## trigonal Ga2Se6Zn3 (No. 156)
r2SCAN+rVV10 results
magnetic moment per atom: 0.00 μB per atom

## La4Ni3O10 (I4/mmm)
r²SCAN results
remark: the magnetic order is undecided
magnetic moment per atom: 0.05 μB per atom

## tetragonal CuGaSe2 (No. 115)
HSE results
magnetic moment per atom: 0.00 μB per atom

## Na2Pb3S4 (R-3m)
optB86b-vdW results
magnetic moment per atom: 0.00 μB per atom

## orthorhombic CsSe3YZn (No. 63)
r2SCAN+rVV10 results
magnetic moment per atom: 0.00 μB per atom

## MgAu5Ga (P4/mmm)
r²SCAN results
magnetic moment per atom: 0.00 μB per atom

## LaAu5Zn (I-4m2)
r²SCAN results
magnetic moment per atom: 0.00 μB per atom

## brunogeierite (Fe2GeO4)
HSE results
magnetic moment per atom: 0.00 μB per atom

## cubic CdLa2O4 (No. 227)
HSE results
magnetic moment per atom: 0.00 μB per atom

## Sc18WMo2O36 (P-3)
r2SCANh results
magnetic moment per atom: 0.00 μB per atom

## Ba2CuO3 (Immm)
r2SCAN+rVV10 results
magnetic moment per atom: 0.00 μB per atom

## LaFe4Al8 (I4/mmm)
r²SCAN results
magnetic moment per atom: 0.00 μB per atom

## triclinic Ag7B24KO40 (No. 1)
r2SCANh results
magnetic moment per atom: 0.00 μB per atom

## cubic PtSn15Te16 (No. 229)
r2SCAN+rVV10 results
magnetic moment per atom: 0.00 μB per atom

## cubic BaGePt (No. 198)
r2SCAN+rVV10 results
magnetic moment per atom: 0.00 μB per atom

## CrCu47Sn16 (Cm)
r²SCAN results
magnetic moment per atom: 0.06 μB per atom

## rhombohedral HoLiSe2 (No. 166)
r2SCAN+rVV10 results
remark: 4f moments left out
magnetic moment per atom: 0.00 μB per atom

## orthorhombic Er3HfN4 (No. 65)
r²SCAN results
remark: 4f moments left out
magnetic moment per atom: 0.00 μB per atom

## LiNiIrF6 (P42nm)
r2SCAN+U results
magnetic moment per atom: 0.00 μB per atom

## triclinic O48Pm15ScSe8 (No. 1)
r²SCAN results
remark: 4f moments left out
magnetic moment per atom: 0.00 μB per atom

## Ag8Cu8Hg8MnGe7S32 (I-4)
r²SCAN results
magnetic moment per atom: 0.05 μB per atom

## CeZnGe (P63/mmc)
r²SCAN results
remark: the magnetic order is undecided
magnetic moment per atom: 0.00 μB per atom

## tetragonal ordered Ga0.8Al0.2N (No. 119)
r²SCAN results
magnetic moment per atom: 0.00 μB per atom

## Th5Ru19P12 (P-62m)
r²SCAN results
magnetic moment per atom: 0.00 μB per atom